DFT results

Ir-Ga compound Ir2Ga5 (C2/c) by r2SCAN -> C46 17.5 GPa
Y2O2S (Immm) by r2SCAN -> calculated minimum direct energy gap 3.85 eV